Calculated properties

[hybrid DFT (HSE06)] O8SiTi3 [Cm], substitutional vanadium on the Ti site (5-fold site), 1 in 9 (remark: doubtful: the result may have an error that comes from the set-up or the analysis): maximum local spin moment = 0.770 μ_B
[DFT (r2SCAN)] pyrochlore Ge2In2O7, point defect Ru_Ge, 1 in 8 (remark: doubtful: differences from other cells or methods may come from unequal k-meshes, smearings or other settings): maximum local spin moment = 1.318 μ_B